Simulation summary

Task: estimate the PBEsol result for CsKAsH (P3m1, trigonal).
Answer: lowest optical phonon at the zone centre (negative if imaginary) 45.83 cm⁻¹

Task: estimate the HSE06 result for CaPtCu₂ (R3m, rhombohedral).
Answer: calculated band gap 0.00 eV

Task: estimate the PBEsol result for Cd₆Zn₂SSe₇ (P3m1, trigonal) (+4.5% biaxial (0001) strain at constant perpendicular cell length).
Answer: energy relative to the unstrained cell 36.42 meV/atom and mean in-plane stress, positive in tension 4.492 GPa

Q: What does LDA give for Sr₂ScSbO₆ (I4/m, tetragonal) (biaxially strained by +0.8% in the (110) plane)?
A: The calculated smallest direct gap is 3.631 eV.

Q: What does PBEsol give for Na₂Li₂Ca₄SbAsP₂ (Pm, monoclinic)?
A: The static dielectric constant is 11.3.

Q: What does PET-OMat-S (machine-learned potential) give for Sc₃Zr (P4/mmm, tetragonal) (remark: without LO-TO splitting)?
A: The highest zone-center phonon frequency is 179 cm⁻¹.

Task: estimate the r2SCAN result for BaCdPt₂Al (I4̄m2, tetragonal) (keeping the BaCdPt₂In lattice).
Answer: mean distance to the nearest neighbour 2.873 Å and mean distance from the Al site to its 8 nearest neighbours 2.945 Å

Task: estimate the rVV10 result for YFI₂ (P6₃/mmc, hexagonal) (biaxially strained by +1.5% in the (112̄0) plane).
Answer: energy relative to the unstrained cell 2.092 meV/atom and mean in-plane stress, positive in tension 0.757 GPa

Task: estimate the r2SCAN result for antiperovskite La3InO (Pm-3m) (at 0.5 GPa).
Answer: volume 26.1 Å³ per atom

Q: What does r²SCAN+SOC give for Fr₂ZnH₄ (I4/mmm, tetragonal)?
A: The formation energy is -0.13 eV per atom.

Task: estimate the r2SCAN result for CuNi₂Si (P4/mmm, tetragonal).
Answer: density 8.076 g/cm³, mean distance to the nearest neighbour 2.456 Å, lattice constant a 3.567 Å, lattice constant c 3.378 Å and mean distance from the Cu site to its 12 nearest neighbours 2.478 Å

Q: What does rev-vdW-DF2 give for Ti₄Ru (R3̄m, rhombohedral)?
A: The formation energy is -0.34 eV per atom.